crystal, symmetry, system, theory, remark, result
rhombohedral BiAlO₃, R3c, "Ta_Al center, sublattice concentration 1/8", HSEsol, "doubtful: the k-points may have missed a band edge, or a crossing of bands", calculated electronic gap between occupied and empty levels 1.096 eV
Y8Au4MgInGa2, P2/m, -, DFT-PBEsol, -, atomic volume 23.3 Å3/atom
BaPd₄Ge₄, I4/m, -, DFT-PBEsol, -, density of states within about 0.2 eV of the Fermi energy 0.306 states/eV per atom
Ti₃Ta₄SiC₄, P3m1, "Ta_Ti⁰ center (site 3 of 3), 48 atoms/cell", rev-vdW-DF2, -, density of states within about 0.4 eV of the Fermi energy 0.499 states/eV per atom
Ca2MnPd9, P4/mmm, -, SCAN+rVV10, -, density of states within about 0.4 eV of the Fermi energy 0.738 states/eV per atom; near-EF spin polarization -11.14 %; largest local magnetic moment (spin contribution) 4.156 μ_B
RhPt₃Al₄, R3, "V_Al⁰ center (next to 6 Al, 6 Pt and 1 Rh), 32 atoms per supercell, pure elements as reference", r2SCAN+SOC, doubtful: it includes the strain energy of another functional's geometry, ΔEf 3.03 eV
δ′-Ti₂N, I4₁/amd, "La_Ti center, sublattice concentration 1/20", DFT-HSE06, -, density of states within about 0.4 eV of the Fermi energy 0.350 states/eV per atom
Hf₃Ti₄C₂N₅, R3m, "O_N center (site 2 of 5), 6.67% O doping", DFT-r2SCAN, -, a-axis length 3.124 angstrom; c 53.14 angstrom; average distance from the dopant site to its 6 nearest neighbors 2.283 angstrom; relative change in volume per atom 0.288 %